Simulation summary

Calculations on neutral antisite sulfur on the tungsten sublattice in a sheet of tungsten disulphide (36 atoms per supercell) with GFN1-xTB (tight binding) yield a computed energy of the lowest unoccupied state relative to the highest occupied state of 0.599 eV.
Calculations on a neutral indium vacancy (next to 2 N and 2 P) in AlIn$_{3}$NP$_{3}$ in No. 38 (32 atoms per supercell) with PBE (remark: doubtful: the moment doesn't fit the electron count, so bands are partly filled on this k-mesh) yield a computed energy of the lowest unoccupied state relative to the highest occupied state of 0.000 eV.
With LDA, we obtain for phosphorus on the silicon site (site 2 of 2) in Ge$_{3}$Si in No. 156 (with 25% phosphorus) a computed energy of the lowest unoccupied state relative to the highest occupied state of 0.000 eV.
Calculations on Sn substituting for In (site 4 of 5) in In5AlN6 in P3m1 (20% Sn) with PBEsol yield a computed energy of the lowest unoccupied state relative to the highest occupied state of 0.000 eV.
Calculations on GaW$_{9}$Si$_{17}$ in No. 5 with LDA yield a computed energy of the lowest unoccupied state relative to the highest occupied state of 0.000 eV.
With MS2, we obtain for a neutral Si vacancy (site 3 of 5) in SnSi7 in Cmm2 (24-atom cell) a computed energy of the lowest unoccupied state relative to the highest occupied state of 0.000 eV.
With HSEsol, we obtain for nitrogen on the oxygen site (6-fold site) in SnZrSr$_{2}$O$_{6}$ in No. 87 (with 16.7% nitrogen) (remark: doubtful: the cell's symmetry or starting geometry may have kept it from a lower structure) a computed energy of the lowest unoccupied state relative to the highest occupied state of 0.000 eV.
Calculations on F substituting for O (next to 1 Zr) in Pb2ZrTiO6 in P4mm (1 in 24) with r²SCAN0 yield a computed energy of the lowest unoccupied state relative to the highest occupied state of 1.472 eV.
With LDA, we obtain for selenium on the antimony site (site 3 of 6) in AlInSb$_{2}$ in No. 156 (substituted fraction x = 1/18) a computed energy of the lowest unoccupied state relative to the highest occupied state of 0.000 eV.
With PBEsol, we obtain for Sb substituting for Te (site 3 of 4) in Sn4GeSeTe4 in R3m (8.33% Sb) a computed energy of the lowest unoccupied state relative to the highest occupied state of 0.000 eV.
Calculations on a neutral lattice vacancy in hexagonal-diamond germanium (36 atoms per supercell) with optB86b-vdW yield a computed energy of the lowest unoccupied state relative to the highest occupied state of 0.000 eV.
Calculations on Ga3SbAs2 in P3m1 with HSEsol yield a computed energy of the lowest unoccupied state relative to the highest occupied state of 0.029 eV.
Calculations on SnTiSe$_{4}$ in No. 156 with rVV10 yield a computed energy of the lowest unoccupied state relative to the highest occupied state of 0.020 eV.
Calculations on wurtzite indium(III) antimonide in No. 186 with PBE+SOC yield a computed energy of the lowest unoccupied state relative to the highest occupied state of 0.000 eV.
Calculations on gallium on the germanium site in GeSi$_{3}$ in No. 166 (substituted fraction x = 1/8) with GFN1-xTB (tight binding) yield a computed energy of the lowest unoccupied state relative to the highest occupied state of 0.000 eV.
Calculations on phosphorus on the sulfur site (site 3 of 4) in SnHfS$_{4}$ in No. 156 (with 25% phosphorus) with PBEsol0 yield a computed energy of the lowest unoccupied state relative to the highest occupied state of 0.000 eV.
Calculations on GaInPAs in No. 1 with PBE+D3(BJ) yield a computed energy of the lowest unoccupied state relative to the highest occupied state of 0.153 eV.
With PBE+D3, we obtain for Bi$_{2}$Li$_{3}$Na$_{3}$ in No. 187 a computed energy of the lowest unoccupied state relative to the highest occupied state of 0.078 eV.
Calculations on antimony tritelluride in No. 166 with rev-vdW-DF2 yield a computed energy of the lowest unoccupied state relative to the highest occupied state of 0.053 eV.
With HSE06, we obtain for a neutral Al-on-As antisite in Al4P3As in Amm2 (under -1% of biaxial strain in the (001) plane, 32-atom cell) (remark: doubtful: the moment doesn't fit the electron count, so bands are partly filled on this k-mesh) a computed energy of the lowest unoccupied state relative to the highest occupied state of 0.000 eV, a net spin magnetisation per cell of 1 μB and a maximum local spin moment of 0.097 μB.
With HSE06, we obtain for carbon on the nitrogen site (site 2 of 6) in AlInN$_{2}$ in No. 8 (substituted fraction x = 1/18) a computed energy of the lowest unoccupied state relative to the highest occupied state of 1.006 eV, a net spin magnetisation per cell of 1 μB and a maximum local spin moment of 0.414 μB.
Calculations on AlIn$_{2}$Sb$_{3}$ in No. 119 with AM05 yield a computed energy of the lowest unoccupied state relative to the highest occupied state of 0.000 eV.
With PBE, we obtain for zinc on the mercury site (next to 1 Se and 3 Te) in Hg$_{2}$SeTe in No. 156 (substituted fraction x = 1/18) a computed energy of the lowest unoccupied state relative to the highest occupied state of 0.000 eV.
Calculations on neutral antisite sulfur on the bismuth sublattice in sodium bismuth sulfide in No. 166 (28 atoms per supercell) with HSE06+D3(BJ) yield a computed energy of the lowest unoccupied state relative to the highest occupied state of 1.000 eV, a net spin magnetisation per cell of 1 μB and a maximum local spin moment of 0.322 μB.
Calculations on Sn substituting for Ge in B20 CoGe in P213 (1 in 16) with PBEsol yield a computed energy of the lowest unoccupied state relative to the highest occupied state of 0.000 eV.
Calculations on a neutral native tungsten interstitial in MoWS$_{4}$ in No. 187 (24 atoms per supercell) with PBE+D3(BJ) yield a computed energy of the lowest unoccupied state relative to the highest occupied state of 0.000 eV.
With PBE, we obtain for silicon on the phosphorus site (next to 2 Nb and 4 Ta) in Nb$_{2}$Ta$_{2}$P$_{3}$N in No. 5 (with 16.7% silicon) a computed energy of the lowest unoccupied state relative to the highest occupied state of 0.000 eV.
Calculations on silicon in No. 2 with PBEsol yield a computed energy of the lowest unoccupied state relative to the highest occupied state of 0.165 eV.
With r²SCAN+D3(BJ), we obtain for a Te_Ga× center (site 4 of 4) in Ga₄TeSeS₂ in No. 156 (32-atom cell) a computed energy of the lowest unoccupied state relative to the highest occupied state of 0.000 eV.
Calculations on gallium on the germanium site (site 4 of 7) in Ge$_{7}$Si$_{3}$ in No. 8 (substituted fraction x = 1/21) with LDA yield a computed energy of the lowest unoccupied state relative to the highest occupied state of 0.000 eV.
Calculations on titanium on the tantalum site in NbTaP$_{2}$ in No. 44 (with 11.1% titanium) with r²SCAN yield a computed energy of the lowest unoccupied state relative to the highest occupied state of 0.000 eV.
Calculations on a neutral Se vacancy (site 1 of 4) in TiSn3Se8 in P-3m1 (36-atom cell) with LDA yield a computed energy of the lowest unoccupied state relative to the highest occupied state of 0.000 eV.